First-principles data

1. alpha-quartz silicon(IV) oxide in P3_221, B_Si–Ga_Si complex, charge state -1, total spin 1/2, approximate point group C1: r2SCAN on HSE06 geometries total boron spin population -0.02 electrons, total gallium spin population -0.01 electrons, total oxygen spin population 1.02 electrons, total silicon spin population 0.00 electrons